Computed values

Compound  System  Theory  Remark  Log10 of the forward rate per second (at 125 °C)  Log10 of the forward rate per second (at 400 °C)  Log10 of the reverse rate per second (at 125 °C)  Log10 of the reverse rate per second (at 400 °C)
regular Al-O bond near the interface of Al2O3 on GaN(0001)  1.6 Å into the amorphous Al2O3 from interface 1, the Ga face, (0001), of GaN against Al2O3, total charge 0, reaction: among the atoms of Al-O + HF, a step that breaks O-Al, Al-O and O-Al and forms Ga-O, O-Al, O-Al, O-Al, Al-O and Al-F  HSE06 + transition-state theory with a kT/h prefactor  one path at one site in one model; a more direct path may be much lower; not checked against measurements  0.5  5.8  -2.8  3.9